Simulation summary

When NaCuGaF₆ in P3̄1c, trigonal is calculated with r2SCAN meta-GGA, the hole effective mass in the ab plane is 26 m_e.
When C₁₅H₁₄BrMnN₂O₃S in P1̄, triclinic is calculated with r²SCAN+rVV10, the nearest-neighbour H–C distance is 1.08 Å, the nearest-neighbour C–O distance is 1.15 Å, the nearest-neighbour N–C distance is 1.34 Å, the minimum C–C interatomic distance is 1.37 Å, the nearest-neighbour C–S distance is 1.71 Å and the nearest-neighbour Mn–C distance is 1.76 Å.